1. tetragonal polymorph of ZrO2 (P42/nmc), +2% biaxial strain relative to the polar phase's (111) plane, lowest-energy orientation for this phase: HSE06 on r²SCAN+rVV10 geometries (remark: the same calculation in r2SCAN+rVV10 missed its lab check) energy relative to the polar Pca21 film 24.1 meV per formula unit
2. gas-phase dissociative electron attachment e⁻ + BH(OiPr) → BH⁻ + OiPr: B2GP-PLYP-D3(BJ)//ωB97X-D3(BJ) (remark: not checked against measurements) thermochemical threshold energy at 0 K 5.15 eV